hexagonal W₃GaC₂ [P6₃/mmc], under biaxial strain of -1.6% in the (0001) plane; HSE; average DOS within approximately ±0.4 eV of the Fermi level: 0.492 states/eV per atom
cubic CoN [Fm3̄m]; r²SCAN; average DOS within approximately ±0.4 eV of the Fermi level: 0.926 states/eV per atom